Simulation summary

Within ωB97M-V/SMD//B3LYP-D4, the first intermediate in the aqueous cleavage of the Si-Si bond of Si(OH)3-Si(SiH3)2GeH3 (a cluster model of SiGe) by water (3 further explicit waters, in pure water, associative path; at this point: adduct) is found to have a Si-Si Wiberg bond order (bond to the leaving group) of 0.83, an intrinsic atomic orbital charge on the central Si of 1.57 e and an intrinsic atomic orbital charge on the leaving Si of -0.25 e.
the transition state in the aqueous oxidation of the Si-Si bond of Si(SiH3)(OH)2-SiH3 (a cluster model of silicon) by ClO⁻ (3 further explicit waters, etchant at 1 mol/L, one-step oxidation; at this point: 2 Si-O bonds form, Si-Si breaks and O-Cl breaks) was studied in ωB97M-V/SMD//B3LYP-D4, where its Si-Si Wiberg bond order (bond to the leaving group) equals 0.93, its intrinsic atomic orbital charge on the central Si equals 1.07 e, its intrinsic atomic orbital charge on the leaving Si equals 0.35 e and its Si-O Wiberg bond order (forming bond) equals 0.18.
the first intermediate in the aqueous cleavage of the Si-Si bond of Si(SiH3)3-SiH3 (a cluster model of silicon) by water (helped by H3PO4) (3 further explicit waters, etchant at 1 mol/L, associative path; at this point: adduct) was studied in ωB97M-V/SMD//B3LYP-D4, where its Si-Si Wiberg bond order (bond to the leaving group) equals 0.48, its intrinsic atomic orbital charge on the central Si equals 0.32 e, its intrinsic atomic orbital charge on the leaving Si equals -0.02 e and its Si-O Wiberg bond order (new bond) equals 0.45.
the first intermediate in the aqueous cleavage of the Si-Si bond of Si(OH)-Si at a corner of a ten-atom cage cut from silicon and capped with H, as on a (111) face (a cluster model of silicon) by water (helped by H3PO4) (3 further explicit waters, etchant at 1 mol/L, associative path; at this point: adduct) was studied in ωB97M-V/SMD//B3LYP-D4, where its Si-Si Wiberg bond order (bond to the leaving group) equals 0.42, its intrinsic atomic orbital charge on the central Si equals 0.91 e and its intrinsic atomic orbital charge on the leaving Si equals -0.18 e.